{"formula": "alpha-Al2O3", "sg": "R-3c, #167", "case": "complex formed by an O interstitial and a Ga atom occupying an Al lattice site, charge state +1, C1 symmetry", "xc": "PBEsol at r²SCAN's lattice", "bond length O-O (at the defect) [Å]": 1.359}
{"formula": "hexagonal La2O3", "case": "complex formed by an O interstitial and an Y atom occupying a La lattice site, charge state +2, 4-fold coordinated O site, C1 symmetry", "xc": "r²SCAN", "remark": "the structure may be metastable in r2SCAN", "bond length O-O (the 2nd shortest at the defect) [Å]": 1.472, "bond length O-O (the shortest at the defect) [Å]": 1.468, "net spin moment [μB]": 0}